DFT results

## rocksaline MgMoN2(0001) with a tetragonal MnAl(201) overlayer, coincidence cell 3
r2SCAN+rVV10 results
remark: this method failed a lab check: work of separation
interface separation energy: 2.43 J m-2

## cubic PtSn2(111) with a cubic Co2MnSi(111) overlayer
r2SCAN+rVV10 results
interface separation energy: 2.86 J m-2
closest atomic contact across the interface: 2.49 angstrom
contact potential difference (CPD): -0.377 eV